Formula; Symmetry; Functional; Remark; Formation energy [eV per atom]; observed
Zn2In3; P-3m1, trigonal; MACE-MPA-0 (machine-learned potential); doubtful: it relaxed to a cell whose proportions differ from the given one's by over 8%; 0.08; -
SrMgPO4F; C2/c, monoclinic; SevenNet-0+D3(BJ) (machine-learned potential); -; -3.07; -
InGaSe2; P21/m, monoclinic; HSE06 hybrid DFT; -; -0.53; -
ReAlB4; P6/mmm; rVV10; doubtful: it includes the strain energy of another functional's geometry; 0.13; -
Ti3W2Ru; P4/mmm, tetragonal; SevenNet-0 (machine-learned potential); -; -0.42; -
TiZr3; Pmm2, orthorhombic; HSE06 hybrid DFT; doubtful: it includes the strain energy of another functional's geometry; 0.07; -
Hg2Al; P63mc, hexagonal; r2SCAN meta-GGA; -; 0.16; -
Co2NbSi2; I4/mmm, tetragonal; r2SCAN meta-GGA; -; -0.50; -
Ti4WIr3; I4/mmm; BLYP; doubtful: it includes the strain energy of another functional's geometry; -0.74; -
CuC2NH2Br; P-1; PET-MAD-S 1.6+D3(BJ) (machine-learned potential); -; -0.15; -
Sr2Y2NaAgSe6; Amm2, orthorhombic; HSE06 hybrid DFT; -; -1.77; -
MgPb4TeS3Se; Cm; r2SCAN meta-GGA; -; -0.77; -
Hf6C2O; P-31m, trigonal; HSE06 hybrid DFT; -; -1.02; -
NiZrO3; R-3, rhombohedral; DFT (PBEsol); -; -2.22; -
TlHfS2Cl; P21/m; DFT-LDA; doubtful: it includes the strain energy of another functional's geometry; -1.41; -
Ti3Ru; Fm-3m, cubic; r2SCAN meta-GGA; -; -0.37; -
V3Mo2Ru; P4/mmm, tetragonal; r2SCAN meta-GGA; -; -0.24; -
Ca4Sn6AlZn; P1; optB86b-vdW; doubtful: it includes the strain energy of another functional's geometry; -0.47; -
CaNi3Al2; P6/mmm; DFT-LDA; -; -0.50; -
Sr3Ca5N4F4; Cm, monoclinic; PET-MAD-S 1.6 (machine-learned potential); -; -2.19; -
ScAgPtZn; F-43m, cubic; DFT-LDA; -; -0.63; -
WAgPtNi; I-4m2, tetragonal; r2SCAN meta-GGA; -; 0.28; -
C40 VSi2; P6222, hexagonal; HSE06 hybrid DFT; -; -0.54; formation enthalpy -30 kcal/mol, or -0.434 eV/atom (298 K)
Ti2Si; P4/nmm; WC; doubtful: it includes the strain energy of another functional's geometry; -0.68; -